Simulation summary

Within GGA-PBE, PrVP [Pnma] is found to have a volume of 19.7 Å³ per atom.